Simulation summary

According to PBEsol ΔSCF on r2SCAN+rVV10 geometries, a Hf atom (in Cl3Hf; bonded to 3 Cl, and to 3 O of the surface) of the adsorbed product of the step O-H* + HfCl4 → O-HfCl3* + HCl on hydroxylated monoclinic HfO2(-111) surface (2.3 terminal OH/nm², 2.3 bridging OH/nm²) (adsorption density 0.76 nm⁻²) (remark: its lab check passed, but had no case like this; its calibration, in a metal, may not carry over; the product may have lower forms; less sure for a transition metal in a compound) has a Hf 4f7/2 core-electron binding energy (CEBE) from the adsorbate-free substrate's vacuum level on a scale anchored to one measured line of 21.55 eV.